Crystal & Symmetry & Case & Functional & Remark & Surface energy σ [J/m^2] \\
\hline
CaMgGa$_2$Al(1 0 0) & I$\bar{4}$m2 & 4.2-Å-thick slab & PBEsol & - & 0.96 \\
FeHgO(1 0 0) & C2/m & 4.3-Å-thick slab & LDA+U & doubtful: it includes the strain energy of another functional's geometry & 0.82 \\